Calculated properties

* amorphous InGaZnO4 of low density (5.24 g/cm³), O atom (bonded to 2 In and 2 Zn; 3.56 Å from the defect) at an O vacancy (charge +2; the missing O was bonded to 1 In, 1 Ga and 1 Zn; nearest metals In at 2.2 Å, Zn at 2.2 Å, Ga at 2.8 Å, Zn at 3.1 Å and In at 3.5 Å): DFT (r2SCAN) (remark: not checked against measurements; a learned potential made the glass; includes a lasting rearrangement of the glass; without the cell's charged background, about 0.2 eV higher per unit of positive charge; with the core hole its sign may differ) O 1s XPS binding energy shift (initial-state approximation) referenced to the mean of all O sites in the defect-free film -0.35 eV, O 1s BE shift (initial state only, same atom, defective minus pristine) -0.03 eV